When CaO2 (space group C2/c, No. 15) is calculated with r2SCAN meta-GGA (remark: doubtful), the electron band mass is 0.94 m₀.
When In4LiY5 (space group P4/mmm, No. 123) (+0.8% uniaxial strain parallel to [100]) is calculated with r2SCAN meta-GGA, the c-axis lattice parameter is 19.58 angstrom, the mass per unit volume is 5.754 g/cm^3, the mean nearest-neighbour distance is 3.234 angstrom, the shortest In–neighbor distance in the first coordination shell is 3.205 angstrom, the first-shell In bond distance (max.) is 4.015 angstrom and the average lateral strain is -0.291 %.
When In4ScY3O12 (space group Pm, No. 6) is calculated with GGA-PBEsol (remark: without LO-TO splitting), the maximum zone-center phonon frequency (no LO-TO splitting) is 610 cm⁻¹.
We ran r2SCAN meta-GGA on Fe2PuSi2 (space group I4/mmm, No. 139) (remark: not the ground state; doubtful: it relaxed to a cell whose proportions differ from the given one's by over 8%) and found that its density of states within about 0.4 eV of the Fermi energy is 0.954 states/eV per atom, its spin polarization near the Fermi level is -11.40 % and its maximum atom-resolved spin moment is 4.760 Bohr magnetons.
When Zn2HgCdS3Se (space group Cm, No. 8) is calculated with HSE06 hybrid DFT, the electron band mass is 0.14 m₀.
When CAl4I6O (space group R3m, No. 160) is calculated with DFT-LDA, the calculated minimum vertical band gap is 1.654 eV.
When L12 ScIr3 (space group Pm-3m) (at 2 GPa) is calculated with r2SCAN meta-GGA, the incompressibility is 274 GPa.
We ran PET-OMat-S+D3(BJ) (machine-learned potential) on VNa2CsSe4 (space group I-42m, No. 121) and found that its wavenumber of the lowest-lying optical phonon at the Brillouin zone centre (negative if imaginary) is 39.58 cm⁻¹.
When Cu3Pd5 (space group P63/mcm, No. 193) is calculated with r2SCAN meta-GGA, the mass per unit volume is 10.64 g/cm^3, the mean nearest-neighbour distance is 2.524 angstrom, the cell length a is 7.211 angstrom, the c-axis lattice parameter is 5.007 angstrom and the shortest interatomic distance involving Pd is 2.504 angstrom.
When In3Au3Ni3Ag (space group P3m1, No. 156) is calculated with GGA-PBEsol, the formation energy from the elements is 0.0 eV atom⁻¹.
We ran GGA-PBEsol on Pd5Sn2 (space group P4/mmm) and found that its mass per unit volume is 10.77 g/cm^3, its mean nearest-neighbour distance is 2.691 angstrom, its cell length a is 4.031 angstrom, its c-axis lattice parameter is 7.301 angstrom and its mean radius of the first coordination shell around the palladium site is 2.792 angstrom.
We ran r2SCAN meta-GGA on Pd6MnTa (space group P4/mmm, No. 123) (at 10 gigapascals) and found that its isotropic aggregate V_S is 2.839 km/s and its Debye temperature (elastic) is 389.1 K.
When TlK2PO4 (space group Imm2, No. 44) (ε_biax = +0.75% in the (001) plane) is calculated with HLE17 (remark: doubtful), the reciprocal of the direction-averaged inverse hole effective mass is 1.837 m₀.
When Ag2UF6 (space group P-62m) is calculated with r2SCAN meta-GGA (remark: doubtful), the incompressibility is 78 GPa.
When BiScS3 (space group R3c, No. 161) is calculated with r2SCAN meta-GGA (remark: doubtful: two programs disagree under PBEsol), the reciprocal of the direction-averaged inverse hole effective mass is 0.995 m₀.
When rocksalt BaO (space group Fm-3m, No. 225) is calculated with N12, the Poisson's ratio (Hill) is 0.288, the longitudinal wave velocity of the polycrystalline aggregate is 4.510 km/s, the isotropic aggregate V_S is 2.462 km/s and the Debye temperature (elastic) is 297.3 K. Measurements on BaO (Fm-3m) find a Poisson's ratio of 0.297 (rock salt, 298 K, adiabatic, Hill average of single-crystal constants, ultrasonic pulse), a longitudinal speed of sound of 4.528 km/s (rock salt, 296 K, adiabatic, Hill average of single-crystal constants, ultrasonic pulse), a transverse speed of sound of 2.436 km/s (rock salt, single crystal, 298 K, Hill average from single-crystal constants, ultrasonic pulse) and a Debye temperature of 290.9 K (rock salt, 298 K, from elastic constants, Hill average of single-crystal elastic constants, ultrasonic pulse).
When NbTlBa2O6 (space group Fm-3m, No. 225) is calculated with MACE-MPA-0 (machine-learned potential), the wavenumber of the lowest-lying optical phonon at the Brillouin zone centre (negative if imaginary) is -108.1 cm⁻¹.
When Sb2Se2Te (space group R-3m, No. 166) (-1% uniaxial strain parallel to [11-20]) is calculated with DFT-LDA, the strain energy E_s is 0.554 meV atom⁻¹ and the uniaxial stress (tension positive) is -0.633 GPa.
We ran r2SCAN meta-GGA on In4N2PAs (space group Pmm2, No. 25) (at 3 gigapascals) and found that its mean atomic volume is 20 A^3/atom.
When MoZrSiC3 (space group P3m1, No. 156) is calculated with mBEEF (remark: doubtful: it includes the strain energy of another functional's geometry), the formation energy from the elements is 0.1 eV atom⁻¹.
When YLa3Zn2O8 (space group Amm2, No. 38) is calculated with GGA-PBEsol, the calculated minimum vertical band gap is 0.434 eV.
We ran PET-OMAD-S (machine-learned potential) on Ga5As4Sb (space group R-3m) and found that its isotropic shear modulus μ (Hill approximation) is 23.45 GPa, its VRH Young's modulus is 63.29 GPa, its C11 is 102.6 GPa, its C12 is 51.21 GPa, its C13 is 58.65 GPa and its C33 is 89.87 GPa.
We ran PET-MAD-S 1.6 (machine-learned potential) on hexagonal NiSrO3 and found that its mean atomic volume is 12 A^3/atom.
We ran HLE17 on hexagonal Gd2O3 (space group P-3m1, No. 164) (+5.4% shear, axes [11-20] and [1-100]) and found that its maximum atom-resolved spin moment is 6.646 Bohr magnetons.
When Au2SiO3 (space group P21/m, No. 11) is calculated with r2SCAN+D3(BJ), the reciprocal of the direction-averaged inverse hole effective mass is 1.554 m₀.
We ran DSH on RbHg2ScTe4 (space group I222) and found that its calculated band gap E_g is 2.4 eV.
We ran N12 on La2C2As4ClF (space group Pm, No. 6) (remark: doubtful: the gap is so narrow that the bands may be inverted) and found that its electron band mass is 0.72 m₀.
When Zn4MgS3Se2 (space group Imm2, No. 44) is calculated with WC, the calculated minimum vertical band gap is 1.892 eV.
When Si2CO6 (space group C2, No. 5) (ε_biax = +1.5% in the (001) plane) is calculated with GGA-PBEsol, the calculated band gap E_g is 6.1 eV.
We ran HISS on Pt2NiAgCo8 (space group P2/m) and found that its density of states within about 0.4 eV of the Fermi energy is 0.207 states/eV per atom, its spin polarization near the Fermi level is -25.85 % and its maximum atom-resolved spin moment is 2.355 Bohr magnetons.
We ran r2SCAN meta-GGA on CaCsP (space group P4/nmm, No. 129) (remark: doubtful) and found that its reciprocal of the direction-averaged inverse hole effective mass is 1.241 m₀.
When Cu2Co (space group P21/m, No. 11) is calculated with GGA-PBEsol (remark: not the ground state), the net magnetic moment μ is 0.0 μ_B/atom.